Computed values

copper aluminum telluride (Pm); PET-MAD-S 1.6+D3(BJ) (machine-learned potential); K_0 30 GPa